First-principles data

## a Σ13(320) grain boundary in Mo with S for its roomy atom
PET-MAD (a learned potential) results
mean segregation energy ΔE_seg per point defect: -1.49 eV
excess volume: 0.596 Å

## Σ5(310) Mo GB interstitially co-doped with O at position 1 and C at position 2
PET-MAD (a learned potential) results
mean segregation energy ΔE_seg per point defect: -2.03 eV
grain boundary excess energy: -2.50 J/m2
excess volume: 0.718 Å

## a Σ3 twist (110) grain boundary in Cu with C in hole 1
LDA (VASP, on a learned potential's structure) results
mean segregation energy ΔE_seg per point defect: -0.695 eV
grain boundary excess energy: 0.454 J/m2

## Ru (20-21) grain boundary with O at interstitial site 3
r²SCAN results
mean segregation energy ΔE_seg per point defect: -1.32 eV
grain boundary excess energy: 0.129 J/m2
excess volume: 0.390 Å
specific resistance: 0.6114 fΩ m²